With r2SCAN, we obtain for Al20 Ce1 Cr2 (#227) an absorption cross section per unit volume of a small sphere in water from 400 to 700 nm of 11 μm²/μm³ and an absorption cross section per unit volume of a small sphere in water from 700 to 1350 nm of 2.5 μm²/μm³.